With r²SCAN, we obtain for La<sub>3</sub>Ni<sub>2</sub>Cu<sub>9</sub> [Immm] a volume of 16 Å³/atom.